First-principles data

compound & case & theory & work function [eV] \\
\hline
Ni2AsSe2 & sheet & HSE06+D3(BJ) & 5.45 \\
Ni3GeTe2 & sheet, two layers, turned 180°, Te over Ge & DFT-LDA & 4.51 \\